monoclinic wolframite-type CuWO4 (P2/c) (+2% biaxial strain in the (010) plane) was studied in LDA (remark: not the ground state), where its net spin moment equals 0.14 μ_B/atom.
Within MACE-MPA-0 (machine-learned potential), Mo<sub>2</sub>Ru<sub>4</sub>IrAl (#166) is found to have a compression modulus of 318 GPa.